First-principles data

## CuGaSn$_{2}$O$_{6}$ in R3
r2SCAN+rVV10 results
remark: doubtful: the average over energy may be far from the value at the Fermi level itself, and can even change the other way
near-Fermi-level density of states (DOS, window half-width ≈ 0.2 eV): 0.730 states/eV per atom

## YScCuAg in F$\bar{4}$3m, at the lattice parameters of YScAuAg
LDA results
near-Fermi-level density of states (DOS, window half-width ≈ 0.2 eV): 0.692 states/eV per atom
mean Fermi speed: 4.368 10⁵ m/s

## VPtGe in P2$_{1}$/m
rMS-RPBEl results
near-Fermi-level density of states (DOS, window half-width ≈ 0.2 eV): 0.497 states/eV per atom

## PdIrGe in P6$_{3}$mc
MS1 results
near-Fermi-level density of states (DOS, window half-width ≈ 0.2 eV): 0.407 states/eV per atom

## Sc$_{4}$Ga$_{2}$N in I4/mmm, at the lattice parameters of Y$_{4}$Ga$_{2}$N
GGA-PBEsol results
near-Fermi-level density of states (DOS, window half-width ≈ 0.2 eV): 0.683 states/eV per atom

## Ta$_{2}$NbSi in Ama2, (010)-plane biaxial strain: -1%
GGA-PBEsol results
near-Fermi-level density of states (DOS, window half-width ≈ 0.2 eV): 1.095 states/eV per atom
strain energy: 3.325 meV atom⁻¹
average in-plane stress (σ$_{xx}$ + σ$_{yy}$)/2 (tensile > 0): -3.415 GPa

## YRhPtAu in Pmmm
MS-B86bl results
near-Fermi-level density of states (DOS, window half-width ≈ 0.2 eV): 0.722 states/eV per atom
mean Fermi speed: 3.613 10⁵ m/s

## ScPd$_{2}$Mg$_{2}$ in P$\bar{3}$m1, at the lattice parameters of ScPd$_{2}$In$_{2}$
revTPSS results
near-Fermi-level density of states (DOS, window half-width ≈ 0.2 eV): 0.559 states/eV per atom

## Ti$_{2}$SnN in R$\bar{3}$m
WC results
near-Fermi-level density of states (DOS, window half-width ≈ 0.2 eV): 0.712 states/eV per atom
mean Fermi speed: 3.807 10⁵ m/s

## PtIn2 in Fm-3m, +2.4% biaxial strain in the (111) plane
BLYP results
near-Fermi-level density of states (DOS, window half-width ≈ 0.2 eV): 0.499 states/eV per atom
mean Fermi speed: 8.549 10⁵ m/s
average in-plane stress (σ$_{xx}$ + σ$_{yy}$)/2 (tensile > 0): 1.904 GPa

## YIr in P63/mmc, on the lattice of LaIr
GGA-PBEsol results
remark: doubtful
near-Fermi-level density of states (DOS, window half-width ≈ 0.2 eV): 0.957 states/eV per atom

## Ga$_{4}$PAsSb$_{2}$ in R3m, under 4.5 GPa
r²SCAN results
near-Fermi-level density of states (DOS, window half-width ≈ 0.2 eV): 0.016 states/eV per atom